[r2SCAN+rVV10] WOF3 in Cmcm, +2.4% biaxial strain in the (100) plane (remark: doubtful: two programs disagree under rVV10): a-axis lattice constant = 8.069 Å, shortest W–neighbor distance in the first coordination shell = 1.850 Å
[HSE06+D3] CH4 in C2/c, at 2 GPa: a-axis lattice constant = 6.755 Å, cell length b = 3.598 Å, c = 6.792 Å, D_calc = 0.749 g/cm^3, nearest-neighbor distance averaged over all atoms = 1.086 Å, shortest H–neighbor distance in the first coordination shell = 1.085 Å